{"formula": "AsB2P", "sg": "I-42d, no. 122", "xc": "r2SCAN", "formation energy [eV per atom]": -0.29}
{"formula": "BiNbO4", "sg": "Cmc2_1, no. 36", "xc": "HSE06", "formation energy [eV per atom]": -2.12}
{"formula": "Au12Bi16La11Si", "sg": "P1, no. 1", "xc": "HSEsol", "formation energy [eV per atom]": -0.85}
{"formula": "Ni40OSi16", "sg": "C2/m, no. 12", "case": "spin-unpolarized", "xc": "r2SCAN", "formation energy [eV per atom]": -0.42}
{"formula": "Li2SiTe4Zn", "sg": "I-42m, no. 121", "xc": "HSE06", "formation energy [eV per atom]": -0.63}
{"formula": "Ag16Sn7OsSe16S8", "sg": "Pm", "xc": "r2SCAN+rVV10", "formation energy [eV per atom]": -0.22}
{"formula": "IrMo7Se16", "sg": "P1, no. 1", "xc": "r2SCAN+rVV10", "formation energy [eV per atom]": -0.61}
{"formula": "AsBe8Cd8Ge16P31", "sg": "P1, no. 1", "xc": "r2SCANh", "formation energy [eV per atom]": -0.22}